Simulation summary

gas-phase dissociative ionization e⁻ + NiH(acac) → Ni(acac)⁺ + H + 2 e⁻, acac: acetylacetonato by ωB97M-V//ωB97X-D3(BJ) (remark: not checked against measurements) → thermodynamic energy threshold E_thr at 0 K 9.61 eV
appearance of N⁺ from gaseous CF3CN under electron impact (co-products: CF3C + 2 e⁻), parent molecule: trifluoroacetonitrile by ωB97M-V//ωB97X-D3(BJ) → thermodynamic energy threshold E_thr at 0 K 23.76 eV